DFT results

Compound & Space group & Method & Remark & E$_{form}$ [eV/atom] \\
\hline
ordered WRu$_{3}$Si$_{1.5}$Ge$_{0.5}$ & I4mm & PET-OMat-S (machine-learned potential) & - & -0.35 \\
BaIr2Sn2 & P4/nmm & GGA-PBEsol & - & -0.42 \\
Sc6RuCo & I4/mmm & r²SCAN & doubtful & -0.27 \\
Zr$_{2}$NiGe$_{2}$ & C2/m & PET-OMat-S (machine-learned potential) & - & -0.80 \\